Simulation summary

At the r²SCAN level, Ni2NbHfSi4 (P4mm) shows a number of electrons in occupied 5d states per Hf atom of 3.4, a DOS-weighted average of E − EF over occupied Hf 5d states of -2.79 eV, a number of electrons in occupied 4d states per Nb atom of 4.6, a DOS-weighted average of E − EF over occupied Nb 4d states of -2.79 eV, a number of electrons in occupied 3d states per Ni atom of 8.8 and a DOS-weighted average of E − EF over occupied Ni 3d states of -2.70 eV.
At the r2SCAN+rVV10 level, InBi3Tl4S8 (R-3m) shows a number of electrons in occupied 6s states per Tl atom of 1.9, a Tl 6s-band center vs. VBM (occupied states) of -4.81 eV, a number of electrons in occupied 6p states per Tl atom of 1.0, a number of electrons in occupied 6s states per Bi atom of 2.0, a Bi 6s-band center vs. VBM (occupied states) of -10.33 eV and a number of electrons in occupied 6p states per Bi atom of 2.2.
According to r2SCAN+U+rVV10, Mn3TlBr8 (R-3m) has a number of electrons in occupied 6s states per Tl atom of 1.6, a DOS-weighted average of E − EF over occupied Tl 6s states of -5.09 eV, a number of electrons in occupied 6p states per Tl atom of 1.3, a number of electrons in occupied 3d states per Mn atom of 5.2, a DOS-weighted average of E − EF over occupied Mn 3d states of -4.36 eV and a number of electrons in occupied 4p states per Br atom of 5.5.
At the r²SCAN level, InCu2Sc (P6_3/mmc) shows a number of electrons in occupied 5p states per In atom of 2.8 and a DOS-weighted average of E − EF over occupied In 5p states of -2.81 eV.